Calculated properties

At the DFT-r2SCAN level, the (001) surface of B20 RhSi (space group P213) (4.7 Å film) (remark: doubtful: it includes the strain energy of another functional's geometry) shows a surface energy per unit area of 1.48 J m-2.